DFT results

| compound | symmetry | system | method | remark | result |
|---|---|---|---|---|---|
| NaAu3HfTe4 | P-43m | neutral Hf vacancy, 36-atom cell | r²SCAN | - | average outward movement of the atoms coordinating the defect site -0.168 Å; maximum host-atom displacement 0.168 Å |
| LaRh2CoGa4 | R-3m | (11-20) surface, 10.4 Å film | WC | - | mean density of states in a window of roughly ±0.2 eV centred on EF 0.601 states/eV per atom |
| Ag2 Ba1 Ge1 S4 | I222 | (100) slab, film 10.0 angstroms in thickness | PET-OMat-S (machine-learned potential) | - | surface energy 0.3 J/m^2 |
| Ag-Al compound Ag2Al | P-62m | Vac(Al)[0] (site 1 of 2), 27 atoms per supercell | r²SCAN | doubtful | mean density of states in a window of roughly ±0.4 eV centred on EF 0.198 states/eV per atom |
| C1 N2 Nb1 Ta2 | P3m1 | (11-20) slab, film 8.9 angstroms in thickness | PBEsol | - | calculated Eg 0.0 eV |
| Mg4Rh7As6 | Im-3m | neutral Rh vacancy (4-fold site), 34-atom cell | r²SCAN | - | mean density of states in a window of roughly ±0.4 eV centred on EF 0.342 states/eV per atom |
| ZnReF6 (zinc rhenium fluoride) | R-3 | (11-20) slab, film 5.2 angstroms in thickness | HISS | - | calculated Eg 4.6 eV |
| Hg1 Li2 Se4 Si1 | I-42m | Vac(Li)[0], 32 atoms per supercell | r²SCAN | - | average outward movement of the atoms coordinating the defect site -0.127 Å; maximum host-atom displacement 0.139 Å |
| Y2ScAu2 | P4/mbm | neutral Sc vacancy, 30-atom cell, from the pure elements | HSE06 | doubtful: it includes the strain energy of another functional's geometry | defect formation enthalpy ΔHf 1.1 eV |
| Pt2Zn4AlSi (platinum zinc aluminum silicide) | P-6m2 | - | PBEsol | - | mean density of states in a window of roughly ±0.2 eV centred on EF 0.162 states/eV per atom; Hill shear modulus 53.37 GPa; VRH Young's modulus 142.5 GPa; C11 255.4 GPa; C12 148.8 GPa; C13 58.06 GPa |
| IrF3 (iridium fluoride) | R-3c | (11-20) slab, film 7.4 angstroms in thickness | HSE06 | - | ionization potential (IP) 7.9 eV |
| Ag1 S1 Se1 Y1 | P2_1 | - | optPBE-vdW | - | K0 59 GPa |